Computed values

We ran HSE06 on r2SCAN+rVV10 geometries on wurtzite AlN with Sc on 33.3% of the cation sites ((0001) film at +3% biaxial strain, one quasi-random Al32Sc16N48 cell, uniform polarization reversal through the layered hexagonal structure) and found that its theoretical band gap (at the transition state) is 2.59 eV.

When tetragonal (P42/nmc) ZrO2 with La on 12.5% of the cation sites and compensating vacancies on 3.12% of the O sites, with the dopants clustered on neighbouring sites (stress-free, Zr28La4O62 cell) is calculated with HSE06 on r2SCAN+rVV10 geometries (remark: not checked against measurements; the tetragonal cell is distorted, and is tetragonal only on average), the theoretical band gap (counting any defect levels) is 5.33 eV.

We ran RPBE//rev-vdW-DF2 on B-niobium pentoxide (C2/c) (remark: has imaginary modes; on a k-mesh that can miss the band edges) and found that its theoretical band gap is 2.65 eV. Measurements on Nb2O5 (phase not stated) find a band gap of 3.4 eV (n-type).

When N:HfO2 (antipolar Pbca, N on 3.12% of anion sites, compensating V_O on 1.56% of O sites) (stress-free, Hf32O61N2 cell) is calculated with r2SCAN+rVV10 (remark: not checked against measurements), the theoretical band gap (counting any defect levels) is 3.73 eV.

When Pb-alloyed RP Sr3Ti2O7 (2 Sr → Pb per 2 f.u.) (lowest arrangement found, stress-free, space group P-1) is calculated with HSE06 on r2SCAN+rVV10 geometries (remark: not checked against measurements), the theoretical band gap is 2.88 eV.

We ran r2SCAN+rVV10 on polar orthorhombic (Pca21) ZrO2 ((001) film at +2% biaxial strain) (remark: not checked against measurements) and found that its theoretical band gap is 4.40 eV.

When a stack of α-In2Se3 (fourfold side down), α-In2Se3 (fourfold side up) and α-In2Se3 (fourfold side down) (bottom to top) in AbBcA BaCcB CaAbC stacking (sites lettered from the bottom, anions in capitals) is calculated with HSE06 on r2SCAN+rVV10 geometries (remark: not checked against measurements), the theoretical band gap is 1.20 eV.

We ran PBEsol on rutile TiO2 ((110) film clamped to the lattice of IrO2, space group Cmm2) (remark: not checked against measurements) and found that its theoretical band gap is 2.18 eV.

We ran HSE06 on monoclinic (P21/c) Hf0.5Zr0.5O2 with La on 3.12% of the cation sites, Ga on 3.12% of the cation sites and compensating vacancies on 1.56% of the O sites (stress-free, one quasi-random Hf15Zr15LaGaO63 cell) (remark: not checked against measurements) and found that its theoretical band gap (counting any defect levels) is 5.12 eV.

When layered hexagonal (held flat) AlN with Y on 8.33% of the cation sites (stress-free, one quasi-random Al44Y4N48 cell) is calculated with HSE06 on r2SCAN+rVV10 geometries (remark: this method missed its lab check), the theoretical band gap (counting any defect levels) is 4.09 eV.

When Al-doped anatase TiO2 with 2 Al substituting for Ti and 1 oxygen vacancy per 8 formula units (lowest arrangement found, (101) film at -2% biaxial strain, space group P-1) is calculated with DD-PBE0 on r2SCAN+rVV10 geometries (remark: not checked against measurements; the anatase cell is partly reconstructed; functionals give different space groups; for one orientation of the dopants), the theoretical band gap is 4.44 eV.

We ran HSE06 on r2SCAN+rVV10 geometries on rs-GaN with 8.33 cation% Er (stress-free, one quasi-random Ga44Er4N48 cell) (remark: this method missed its lab check; 4f levels left out) and found that its theoretical band gap (counting any defect levels) is 1.85 eV.

When polar o-HfO2 with 6.25% of the cations replaced by Er and 1.56% of the O sites left vacant as compensation ((001) film at 0% biaxial strain, one quasi-random Hf30Er2O63 cell) is calculated with HSE06 on r2SCAN+rVV10 geometries (remark: not checked against measurements; 4f levels left out), the theoretical band gap (counting any defect levels) is 4.94 eV.

When the (31-40)-plane 180° domain wall of wz-MgSe (an IDB* with a kink every 3½ cells, whose step moves those kinks) is calculated with r2SCAN+rVV10 (remark: not checked against measurements; small changes of the gap are unreliable), the theoretical band gap (of a single domain, on the supercell's k-mesh) is 3.33 eV, the theoretical band gap (with the walls, on the supercell's k-mesh) is 3.28 eV, the VBM energy measured from the VBM of a single domain is 0.07 eV and the conduction-band edge shift relative to a single domain is 0.02 eV.

When Ti-alloyed polar Pca2₁ Hf0.5Zr0.5O2 with Ti on 6.25% of cation sites ((001) film at 0% biaxial strain, one quasi-random Hf15Zr15Ti2O64 cell) is calculated with HSE06 on r2SCAN+rVV10 geometries (remark: not checked against measurements), the theoretical band gap (counting any defect levels) is 4.68 eV.

We ran PBEsol on antipolar Pbca ZrO2 co-doped with 3.12% La and 3.12% Gd on the cation sublattice and charge-compensated by 1.56% vacancies on the O sublattice (stress-free, one quasi-random Zr30LaGdO63 cell) (remark: not checked against measurements; 4f levels left out) and found that its theoretical band gap (counting any defect levels) is 3.53 eV.

We ran HSE06 on r2SCAN+rVV10 geometries on a MoSe2/WSe2/MoSe2 trilayer with AbA CaC AbA stacking (sites lettered from the bottom, anions in capitals, strained to a common lattice) (remark: not checked against measurements) and found that its theoretical band gap is 1.59 eV.

We ran r2SCAN+rVV10 on the 180-degree domain wall lying in (100) in ferroelectric Pca21 Hf0.75Zr0.25O2 (with the tetragonal pattern reversed and the polar layers in register, cations ordered with one Zr in each 12-atom cell) (remark: not checked against measurements) and found that its theoretical band gap (of a single domain, on the supercell's k-mesh) is 4.70 eV, its theoretical band gap (with the walls, on the supercell's k-mesh) is 4.52 eV, its VBM energy measured from the VBM of a single domain is 0.17 eV and its conduction-band edge shift relative to a single domain is -0.01 eV.

We ran HSE06 on r2SCAN+rVV10 geometries on rutile TiO2 with 2 Al for Ti and 2 Sb for Ti in 8 formula units (lowest arrangement found, stress-free, space group Cmmm) (remark: not checked against measurements) and found that its theoretical band gap is 3.28 eV.

When B-doped wurtzite Al0.67Sc0.33N with B on 12.5% of cation sites (stress-free, one quasi-random Al26Sc16B6N48 cell, uniform polarization reversal through the layered hexagonal structure) is calculated with HSE06 on r2SCAN+rVV10 geometries, the theoretical band gap (at the transition state) is 2.62 eV.

We ran HSE06 on r2SCAN+rVV10 geometries on Sc-doped wurtzite GaN with Sc on 50% of cation sites ((0001) film at -1% biaxial strain, one quasi-random Ga24Sc24N48 cell, lowest unconstrained path found for polarization reversal in 48 formula units) and found that its theoretical band gap (at the transition state) is 3.69 eV.

We ran PBEsol on layered hexagonal AlN alloyed with Gd (25% of the cation sublattice), flat layers imposed (stress-free, one quasi-random Al36Gd12N48 cell) (remark: the same calculation in HSE06 missed its lab check; 4f levels left out) and found that its theoretical band gap (counting any defect levels) is 1.35 eV.

When monoclinic P21/c Hf0.5Zr0.5O2 co-doped with Ga (12.5%) and Ta (12.5%) on the cation sublattice (stress-free, one quasi-random Hf12Zr12Ga4Ta4O64 cell) is calculated with PBEsol (remark: not checked against measurements), the theoretical band gap (counting any defect levels) is 3.26 eV.

When perovskite-phase SrTiO3 with 1 bismuth and 1 lithium co-substituted for strontium in every 4 formula units (lowest arrangement found, stress-free, space group Pm) is calculated with LDA (remark: not checked against measurements), the theoretical band gap is 2.28 eV.

When perovskite-phase BaTiO3 with 1 aluminum and 1 tantalum co-substituted for titanium in every 8 formula units (lowest arrangement found, stress-free, space group Cm) is calculated with r2SCAN+rVV10 (remark: not checked against measurements), the theoretical band gap is 2.35 eV.

When Gd–Ce co-doped polar o-phase ZrO2 (Pca2_1) with Gd on 6.25% and Ce on 3.12% of cation sites, compensated by vacancies on 1.56% of O sites (stress-free, one quasi-random Zr29Gd2CeO63 cell, uniform polarization reversal with the polar and spacer layers swapping roles) is calculated with HSE06 on r2SCAN+rVV10 geometries (remark: 4f levels left out), the theoretical band gap (at the transition state) is 3.81 eV.

We ran LDA on rutile TiO2 with 4 Ta for Ti and 1 Ti vacancy in 16 formula units (lowest arrangement found, stress-free, space group F222) (remark: not checked against measurements; the rutile cell can't hold a distortion that may lower it) and found that its theoretical band gap is 1.83 eV.

We ran HSE06 on r2SCAN+rVV10 geometries on polar o-HfO2 with 12.5% of the cations replaced by Dy and 3.12% of the O sites left vacant as compensation (stress-free, one quasi-random Hf28Dy4O62 cell, lowest unconstrained path found for polarization reversal in 32 formula units) (remark: 4f levels left out) and found that its theoretical band gap (at the transition state) is 5.62 eV.

We ran G0W0@PBEsol on r2SCAN+rVV10 geometries on KNbO3 in its perovskite form ((001) film at +1% biaxial strain, space group Amm2) (remark: not checked against measurements) and found that its theoretical band gap is 3.71 eV.

When a 3-layer stack of BN in Ab Ca Ac stacking (sites lettered from the bottom, anions in capitals) is calculated with rev-vdW-DF2 with spin-orbit coupling (remark: not checked against measurements), the theoretical band gap is 4.34 eV.

When Mg+Ti co-substituted GaN in the zinc blende structure (cation site fractions: Mg 12.5%, Ti 12.5%) (stress-free, one quasi-random Ga36Mg6Ti6N48 cell) is calculated with LDA (remark: the same calculation in HSE06 missed its lab check), the theoretical band gap (counting any defect levels) is 1.97 eV.

We ran HSE06 on r2SCAN+rVV10 geometries on m-HfO2 (P21/c) with Zr on 25% of cation sites, layered dopant ordering in contiguous cation planes normal to the polar-phase c axis (stress-free, Hf24Zr8O64 cell) and found that its theoretical band gap (counting any defect levels) is 5.50 eV.